When La3Pt2Zn9 [Immm] is calculated with r2SCAN, the unscreened Drude ħω_p is 3.64 eV, the minimum unscreened plasma energy over polarizations is 2.84 eV, the position of the lowest plasmon resonance is 12.86 eV, the negative of the ratio of the real to the imaginary part of the permittivity at 633 nm is 0.38, the solar-weighted absorptance of an optically thick sample is 35 % and the visible light transmittance of a 10 nm film is 26 %.
We ran r²SCAN+U on Li2MnCr2Ti2(PO4)6 [P-1] and found that its average volume of lithium atoms by Bader partitioning is 3.5 Å^3, its average volume of manganese atoms by Bader partitioning is 11.7 Å^3, its average volume of chromium atoms by Bader partitioning is 7.7 Å^3, its average volume of titanium atoms by Bader partitioning is 6.6 Å^3, its average volume of phosphorus atoms by Bader partitioning is 2.8 Å^3 and its average volume of oxygen atoms by Bader partitioning is 15.5 Å^3.
We ran r²SCAN shifted to the HSE06 gap on Ba2YF7 [Pnma] and found that its long-wavelength index of refraction is 1.45, its clamped-ion dielectric permittivity ε(∞) is 2.11, its real part of the complex refractive index at 589 nm is 1.46, its static electronic birefringence is 0.020, its birefringence at 589 nm is 0.021 and its Abbe number Vd is 89.
When Mg8Pd2Si [C2/m] is calculated with r2SCAN, the mean Bader charge on magnesium atoms is 1.44 e, the mean Bader charge on palladium atoms is -4.15 e and the mean Bader charge on silicon atoms is -3.19 e.